NiAl15Sn8O32 (space group P1) was studied in r²SCAN, where its shear modulus equals 33 GPa and its E-modulus equals 85 GPa.
Within r2SCAN+rVV10, CdAl4As4S (space group R3m) is found to have a shear modulus of 37 GPa and an E-modulus of 96 GPa.
Within r²SCAN, Ti3Pt7 (space group C2/m) is found to have a shear modulus of 102 GPa and an E-modulus of 268 GPa.
Within r²SCAN, Ti2MoC2 (space group C2/m) is found to have a shear modulus of 99 GPa and an E-modulus of 254 GPa.